Computed values

We ran HSE06 ΔSCF on r²SCAN geometries on a substitutional niobium impurity at the magnesium site (NbMg) in MgO (charge +3, atom: Mg with 6 O at 2.02 to 2.19 Å, 3.1 Å from the defect) (remark: such values missed their lab check, which had only other elements; the frozen core may make Mg's shifts 10 to 20% too large) and found that its Mg 2p BE shift vs. pristine crystal is 1.29 eV.

When F on O's site next to Mg on Zr's site in monoclinic ZrO2 (P21/c) (charge -1, on the O site with 3 Zr at 2.05 to 2.16 Å, atom: Mg with 6 O at 2.02 to 2.51 Å and 1 F at 2.17 Å, part of the defect) is calculated with HSE06 ΔSCF on r²SCAN geometries (remark: such values missed their lab check, which had only other elements; the frozen core may make Mg's shifts 10 to 20% too large), the ΔEB(Mg 2p) relative to Mg_Zr (q = -2) is 0.42 eV.

When a substitutional magnesium impurity at the gallium site paired with a substitutional nitrogen impurity at the arsenic site (MgGa–NAs) in GaAs (charge -1, atom: Mg with 1 N at 2.12 Å and 3 As at 2.62 Å, part of the defect) is calculated with HSE06 ΔSCF on r²SCAN geometries (remark: such values missed their lab check, which had only other elements; one k-point can split like atoms by about 0.3 eV; the frozen core may make Mg's shifts 10 to 20% too large), the ΔEB(Mg 2p) relative to Mg_Ga (q = -1) is 0.66 eV.

When Mg on Hf's site next to Y on Hf's site in monoclinic HfO2 (P21/c) (charge -1, atom: Mg with 7 O at 2.03 to 2.29 Å, part of the defect) is calculated with PBEsol ΔSCF on r²SCAN geometries (remark: such values missed their lab check, which had only other elements; the frozen core may make Mg's shifts 10 to 20% too large), the ΔEB(Mg 2p) relative to Mg_Hf (q = -2) is 0.44 eV.

When a substitutional magnesium impurity at the silicon site paired with a copper interstitial (Mg_Si–Cuᵢ) in α-quartz SiO₂ (charge -1, atom: Mg with 4 O at 1.85 to 1.95 Å, part of the defect) is calculated with HSE06 ΔSCF on r²SCAN geometries (remark: such values missed their lab check, which had only other elements; the frozen core may make Mg's shifts 10 to 20% too large), the ΔEB(Mg 2p) relative to Mg_Si (q = -2) is 1.47 eV.

When Al on Ti's site next to Mg on Ti's site in tetragonal SrTiO3 (I4/mcm) (charge -1, atom: Mg with 5 O at 1.97 to 2.02 Å, part of the defect) is calculated with r²SCAN ΔSCF (remark: such values missed their lab check, which had only other elements; the frozen core may make Mg's shifts 10 to 20% too large), the ΔEB(Mg 2p) relative to Mg_Ti (q = -2) is 0.46 eV, the initial-state component of the Mg 2p XPS chemical shift, referenced to magnesium substituting for titanium in the -2 charge state is 0.45 eV and the final-state screening term in ΔEB(Mg 2p) relative to Mg_Ti(q = -2) is 0.01 eV.